DFT results

- 4H-GaSe, +2.4% biaxial strain in the (0001) plane: r2SCAN+D3(BJ)-ATM (remark: doubtful) mean electronic relative permittivity 6.888, long-wavelength refractive index (mean over directions) 2.625 [experimental value: unstrained GaSe (phase not stated): electronic permittivity 7 (single crystal, optical dielectric constant), refractive index 2.94 (at 589 nm)]
- ReO3-type WO₃: DFT (PBEsol) (remark: without LO-TO splitting) highest zone-center phonon frequency 574 cm⁻¹
- RbLaHf2O6 (P4/mmm): SevenNet-l3i5 (machine-learned potential) (remark: without LO-TO splitting) highest zone-center phonon frequency 742 cm⁻¹
- monoclinic IrPt₃Ni₄Si₈ (Pm): SevenNet-0 (machine-learned potential) lowest optical phonon at the zone centre (negative if imaginary) 55.27 cm⁻¹